DFT results

r2SCAN+D3(BJ) predicts that orthorhombic Mg$_{3}$TeSe$_{2}$ in Cmc2$_{1}$, No. 36 has an energy of mixing from MgTe and MgSe in the P63mc structure of 7.891 meV/atom.
r2SCAN+D3(BJ) predicts that trigonal Mg$_{6}$Te$_{5}$Se in P31m, No. 157 has an energy of mixing from MgTe and MgSe in the P63mc structure of 6.278 meV/atom.